{"compound": "MnFeSe2 (11-20)", "space_group": "P-3m1", "system": "5.7 Å film", "method": "PBE", "net magnetic moment μ [μB/atom]": 1.6}
{"compound": "BaCuO3", "space_group": "P6_3/mmc", "method": "AM05", "net magnetic moment μ [μB/atom]": 0.0}
{"compound": "MnZnTe2", "system": "(10-10) film, about 11 Å thick", "method": "PBE", "net magnetic moment μ [μB/atom]": 1.2}
{"compound": "LiCoF4 (010)", "space_group": "P2_1/c", "system": "4.8 Å film", "method": "PBE+U", "remark": "not the ground state", "net magnetic moment μ [μB/atom]": 0.7}
{"compound": "HfVO4", "system": "film with its surfaces parallel to the (010) planes, about 13 Å thick ({110} on the underlying tetragonal axes), with Se for the outermost O", "method": "PBEsol", "net magnetic moment μ [μB/atom]": 0.2}
{"compound": "Ti2CrN3 (010)", "space_group": "Immm", "system": "6.3 Å film", "method": "PBE", "net magnetic moment μ [μB/atom]": 0.4}
{"compound": "MnNbP2", "space_group": "P-3m1", "method": "BLYP", "net magnetic moment μ [μB/atom]": 0.5}
{"compound": "GdCl3", "space_group": "P63/m", "system": "(0001) surface, 4.0 Å film", "method": "PBEsol", "net magnetic moment μ [μB/atom]": 1.8}
{"compound": "MnP-type FeP", "space_group": "Pnma", "system": "(100) surface, 10.2 Å film", "method": "PBEsol", "remark": "not the ground state", "net magnetic moment μ [μB/atom]": 0.4}
{"compound": "TiTaCoAl3 (010)", "space_group": "Amm2", "system": "3.8 Å film", "method": "LDA", "net magnetic moment μ [μB/atom]": 0.0}
{"compound": "LiNbO3-type MnSnO3", "method": "PBEsol", "remark": "not the ground state", "net magnetic moment μ [μB/atom]": 1.0}
{"compound": "Nb2ZrTiO8", "space_group": "I4/mmm", "method": "WC", "net magnetic moment μ [μB/atom]": 0.0}